Calculations on Cs2NaCrF6(110) (Fm-3m, #225) (6.1 Å slab) with GGA-PBEsol yield a maximum site-projected spin moment of 2.454 μ_B. Calculations on CeOs2Si2(100) (I4/mmm, #139) (4.2 Å slab) with r²SCAN (remark: doubtful) yield an average DOS within approximately ±0.2 eV of the Fermi level of 0.901 states/eV per atom. Calculations on Mn incorporated on the vanadium sublattice in VW2 (I4/mmm, #139) (1 in every 9 substituted) with r²SCAN yield a unit cell dimension a of 3.101 angstrom, a lattice constant c of 9.270 angstrom, an average distance from the impurity site to the 8 nearest atoms of 2.650 angstrom and a relative change in volume per atom of -0.396 %. Calculations on Pt7Au2(0001) (P-31m, #162) (6.9 Å slab) with TM yield a workfunction of 5.8 eV. Calculations on ScPd2In2 (P-3m1, #164) with GGA-PBEsol yield an average DOS within approximately ±0.2 eV of the Fermi level of 0.357 states/eV per atom. With r²SCAN, we obtain for Rb3CoH6 (Fm-3m, #225) a computed band-gap energy of 2.5 eV. Calculations on a neutral Co-on-N antisite defect in K2NaCoN6O12 (Fm-3, #202) (44-atom simulation cell, with respect to the elemental phases) with optB88-vdW (remark: doubtful: it includes the strain energy of another functional's geometry) yield an E_form of 0.9 eV. With rVV10, we obtain for a neutral Te vacancy (site 2 of 4) in TiMo3Te8 (Cm, #8) (24-site supercell) an average DOS within approximately ±0.4 eV of the Fermi level of 0.621 states/eV per atom. Calculations on a neutral S-on-Se antisite defect (site 1 of 7) in ordered In0.5Ga0.5S0.125Se0.875 (P1, #1) (32-atom simulation cell, with respect to the elemental phases) with LDA (remark: doubtful: it includes the strain energy of another functional's geometry) yield an E_form of -0.2 eV. With GGA-PBEsol, we obtain for a (10-11) film of Zn4Al (about 10 Å thick ({733} on the underlying cubic axes), with Ag for the outermost Zn) a ⟨dNN⟩ of 2.605 angstrom, a distance between the outermost atomic planes of 9.358 angstrom and a nearest-neighbor distance between a substituted site and the rest of the film of 2.630 angstrom. Calculations on SrAg2Zn2 (P4/nmm, #129) with BEEF-vdW yield an average DOS within approximately ±0.2 eV of the Fermi level of 0.492 states/eV per atom. With GGA-PBEsol, we obtain for a neutral H interstitial defect in ordered ScP0.5As0.5 (P4/mmm, #123) (32-atom simulation cell, with respect to the elemental phases) an E_form of 0.5 eV. Calculations on ordered In0.5Al0.5N(010) (Pna2_1, #33) (10.0 Å slab) with PET-OMat-S (machine-learned potential) yield a surface energy σ of 1.7 J/m^2. With r2SCAN+D3(BJ), we obtain for Sc incorporated on the Hf sublattice (site 4 of 4) in ordered Hf0.8Zr0.2S0.4Se1.6 (P3m1, #156) (1 in every 12 substituted) a unit cell dimension a of 3.736 angstrom, a lattice constant c of 30.36 angstrom, an average distance from the impurity site to the 6 nearest atoms of 2.677 angstrom and a relative change in volume per atom of -0.886 %. Calculations on TiIrSi (Pnma, #62) with mBEEF (remark: doubtful: the average over energy may be far from the value at the Fermi level itself, and can even change the other way) yield an average DOS within approximately ±0.4 eV of the Fermi level of 0.619 states/eV per atom. With HSE, we obtain for a neutral Sb vacancy (next to 4 Al) in ordered Ga0.2Al0.8As0.4Sb0.6 (P1, #1) (40-site supercell) a computed widest band gap in the vicinity of the Fermi level of 0.533 eV, a computed gap between the highest occupied and lowest unoccupied levels of 0.533 eV, a total spin moment ms of the cell of 1 μ_B and a maximum site-projected spin moment of 0.123 μ_B. With r²SCAN, we obtain for Sr2NiO3Cl(100) (P4/nmm, #129) (9.5 Å slab) a surface energy σ of 0.9 J/m^2. With EAM (force field), we obtain for Pt2NiCuAl6 (P3m1) a lowest q = 0 optical phonon frequency ν_opt (minus sign if imaginary) of 37.15 cm-1. With HSE, we obtain for Zr3IrGa5 (P-62m, #189) a computed band-gap energy of 0.0 eV. With HSE, we obtain for a neutral H interstitial defect in ordered Rb0.5K1.5NaAs (P3m1, #156) (32-site supercell) a computed widest band gap in the vicinity of the Fermi level of 0.812 eV, a computed gap between the highest occupied and lowest unoccupied levels of 0.000 eV and a maximum site-projected spin moment of 0.139 μ_B. With GGA-PBEsol, we obtain for a neutral Pu vacancy in PuAl3 (Pm-3m) (32-atom cell) an average DOS within approximately ±0.4 eV of the Fermi level of 1.020 states/eV per atom, a degree of spin polarisation around EF of -6.92 %, a total spin moment ms of the cell of 3.958 μ_B and a maximum site-projected spin moment of 4.898 μ_B. With PBEsol+DMFT, we obtain for LiBa2RuO6 (Fm-3m, #225) a largest persistent d-electron local moment in the paramagnet of 0.454 μ_B and a maximum instantaneous local moment of a d shell of 1.745 μ_B. With HSE, we obtain for the (110) surface of WTiO4 (Pmc21) (7.2 Å film) a computed band-gap energy of 1.1 eV. Calculations on a neutral Ge vacancy (site 2 of 2) in a sheet of GeAs2 (48-atom cell) with LDA yield an EA of 5.1 eV. Calculations on a 2D sheet of cobalt diselenide (P-3m1, #164) (1 layer thick) with r²SCAN (remark: doubtful: it includes the strain energy of another functional's geometry) yield a formation enthalpy of -0.2 eV/atom. Calculations on CsHgFCl2(010) (P2_1/m, #11) (9.0 Å slab) with HSE (remark: doubtful: the cells may differ in a second way, such as a distortion that only some of them made, so their differences needn't come from the stated change) yield an EA of 3.0 eV. With GGA-PBEsol, we obtain for NaBa3SrTa3O12 (R-3m, #166) an atomic volume of 14 Å^3/atom. Calculations on lead ferrotantalate(100) (I4/m, #87) (8.4 Å slab) with PET-OMat-S (machine-learned potential) (remark: not the ground state) yield a surface energy σ of 0.9 J/m^2. With optB88-vdW, we obtain for the (001) surface of TiFeP (Pnma) (13.4 Å film) (remark: doubtful: it includes the strain energy of another functional's geometry) a surface energy σ of 2.8 J/m^2. Calculations on Mo3SeS3Te2 (Cm) with r2SCAN+rVV10 yield a K0 of 51 GPa. With HSE, we obtain for As incorporated on the Ge sublattice (site 2 of 2) in ordered V3Sn0.25Ge0.75 (Pmmm, #47) (1 in every 6 substituted) an average DOS within approximately ±0.4 eV of the Fermi level of 0.796 states/eV per atom. With GGA-PBEsol, we obtain for CdGdPd2 (Fm-3m, #225) an average DOS within approximately ±0.4 eV of the Fermi level of 0.582 states/eV per atom, a degree of spin polarisation around EF of -4.23 % and a maximum site-projected spin moment of 6.813 μ_B.